Crystal	Space group	Case	Theory	Remark	Equilibrium activation energy of diffusion by Mo vacancies, from its most stable site (Mo-rich) [eV]	Equilibrium activation energy of diffusion by Mo vacancies, from its most stable site (Si-rich) [eV]
Mo3Si	Pm-3n	dissolved Ni, rich limits set by the pure elements or spontaneous vacancies, ignoring other compounds	optB86b-vdW on r2SCAN geometries	the same calculation in r2SCAN missed its lab check; this route is in doubt	5.09	3.31